Computed values

When a sheet of InGaSe2 (C2/m) (1 layer) is calculated with PBEsol+D3, the calculated lowest direct bandgap is 1.710 eV.
We ran DFT-HSE06 on the AcClS(110) surface (F-43m) (t_film = 12.3 Å) and found that its calculated lowest direct bandgap is 4.221 eV.
We ran PBEsol+D3(BJ) on MgZn2SSe2 (Imm2) and found that its calculated lowest direct bandgap is 1.607 eV.
We ran r2SCAN+D3(BJ)+SOC on a 2D form of PtS9SeSn4 (Cm) (thickness of 2 layers) and found that its calculated lowest direct bandgap is 1.741 eV.
We ran HSE06+D3(BJ) on a sheet of W2Mo3S4Se6 (Cm) (2 layers) and found that its calculated lowest direct bandgap is 1.939 eV.
When the (11-20) surface of Pb2CdSn2S5 (R-3m) (8.1 Å film) is calculated with DFT-HSE06, the calculated lowest direct bandgap is 1.946 eV.
We ran HSE12s on a sheet of LaAuSTe (R-3m) (1 layer) (remark: doubtful) and found that its calculated lowest direct bandgap is 0.541 eV.
We ran DFT-r2SCAN on a 2D form of MoS3TeW (Cm) (1 ML) and found that its calculated lowest direct bandgap is 1.563 eV.